{"formula": "S3O4Cl6", "sg": "C2", "xc": "r²SCAN+D4", "energy of formation [eV/atom]": -0.6}
{"formula": "Au2CsAs", "sg": "Fd-3m", "xc": "HSEsol", "energy of formation [eV/atom]": -0.3}
{"formula": "SnPtZr", "sg": "P6_3mc", "xc": "GGA-PBE", "energy of formation [eV/atom]": -0.9}
{"formula": "ZrVH4", "sg": "P4/mmm", "xc": "r²SCAN", "energy of formation [eV/atom]": -0.4}
{"formula": "Co2NiO3", "sg": "P-3m1", "xc": "r²SCAN+rVV10", "energy of formation [eV/atom]": -1.1}
{"formula": "WTaCr2O8", "sg": "Imm2", "xc": "r²SCAN", "energy of formation [eV/atom]": -2.5}
{"formula": "Cs3MnCl5", "sg": "I4/mcm", "xc": "GGA-PBE", "energy of formation [eV/atom]": -1.8}
{"formula": "maricite MnNaPO4", "xc": "r²SCAN", "energy of formation [eV/atom]": -2.4}
{"formula": "Co2BeB2", "sg": "P4/mbm", "xc": "r²SCAN", "energy of formation [eV/atom]": -0.3}
{"formula": "Be3N2", "sg": "P6_3/mmc", "xc": "GGA-PBE", "energy of formation [eV/atom]": -1.0, "experiment": "formation enthalpy = -571.1 kJ/mol, or -1.184 eV/atom (hexagonal, 298.15 K)"}
{"formula": "spinel Sc2MnSe4", "xc": "r²SCAN+rVV10", "energy of formation [eV/atom]": -1.7}
{"formula": "MgCuGe", "sg": "Pnma", "xc": "r²SCAN", "energy of formation [eV/atom]": -0.2}